First-principles data

crystal  symmetry  system  functional  remark  ⁷³Ge Fermi contact hyperfine interaction [MHz]  uniaxial part (A∥ − A_iso)/2 of the Ge-73 hyperfine tensor [MHz]
Ge-I  -  substitutional Cu atom (Cu_Ge), at the measured lattice, charge 0, spin 1/2, about Cs symmetry, nucleus: Ge with 1 Cu at 2.30 Å and 3 Ge at 2.45 Å, 2.3 Å from the atom with the most spin  PBEsol on HSE06 geometries  probably depends on the cell's size; sensitive to the k-mesh; rough, as it's sensitive to the k-mesh; the isotropic part lacks core polarization  2.64  0.19
zinc-blende SiGe  F-43m  Ni on Si's site, an ordered alloy, charge -2, spin 1, about C3v symmetry, nucleus: Ge with 1 Ni at 2.33 Å and 3 Si at 2.39 to 2.41 Å, 2.33 Å from the atom with the most spin, mean of 3 alike  HSE06 hybrid DFT  the isotropic part lacks core polarization  -32.3  -1.28
rutile GeO2  No. 136  As–vacancy defect pair (As_Ge–Vac_Ge), charge -2, spin 1/2, about C1 symmetry, nucleus: Ge with 6 O at 1.74 to 1.97 Å, 1.91 Å from the atom with the most spin  PBEsol on HSE06 geometries  the isotropic part lacks core polarization  11.8  0.22
wurtzite AlN  -  Ge–S defect pair (Ge_Al–S_N), charge +1, spin 1/2, about Cs symmetry, nucleus: Ge with 3 N at 1.90 to 1.91 Å and 1 S at 2.34 Å, part of the defect and with the most spin  PBEsol on HSE06 geometries  this charge is never the stable one; the isotropic part lacks core polarization  -322  -14.3
diamond cubic Si  -  Ge–S defect pair (Ge_Si–S_Si), charge +1, spin 1/2, about C3v symmetry, nucleus: Ge with 3 Si at 2.36 Å, part of the defect and with the most spin  DD-PBE0 on HSE06 geometries  the isotropic part lacks core polarization  -31.5  -15.3
wurtzite GaN  -  Ge–Mn defect pair (Ge_Ga–Mn_Ga), charge +1, spin 2, about C1 symmetry, nucleus: Ge with 4 N at 1.85 to 1.89 Å, part of the defect, 3.24 Å from the atom with the most spin  r2SCAN on HSE06 geometries  the isotropic part lacks core polarization  -2.45  -0.11
hexagonal La2O3  No. 164  Ge–N defect pair (Ge_La–N_O), charge +1, spin 1/2, on the O site with 4 La at a mean 2.39 Å, about C1 symmetry, nucleus: Ge with 3 O at 1.78 to 1.82 Å and 1 N at 1.83 Å, part of the defect, 1.83 Å from the atom with the most spin  PBEsol on HSE06 geometries  this charge is never the stable one; the isotropic part lacks core polarization  20.6  -0.59
monoclinic ZrO2  No. 14  Ge–O defect pair (Ge_Zr–O_i), charge +1, spin 1/2, about C1 symmetry, nucleus: Ge with 6 O at 1.84 to 1.97 Å, part of the defect, 2.69 Å from the atom with the most spin  HSE06 hybrid DFT  the isotropic part lacks core polarization  6.51  -0.14
cubic diamond (C)  -  Ge–N defect pair (Ge_C–N_C), charge 0, spin 1/2, about Cs symmetry, nucleus: Ge with 1 N at 1.73 Å and 3 C at 1.77 to 1.79 Å, part of the defect, 2.69 Å from the atom with the most spin  DD-PBE0 on HSE06 geometries  the isotropic part lacks core polarization  0.86  0.23
α-Al2O3  R-3c  Ca on Al's site next to Ge on Al's site, charge -1, spin 1/2, about C3 symmetry, nucleus: Ge with 6 O at 2.02 to 2.05 Å, part of the defect and with the most spin  PBEsol on HSE06 geometries  this charge is never the stable one; the isotropic part lacks core polarization  -1449  -1.50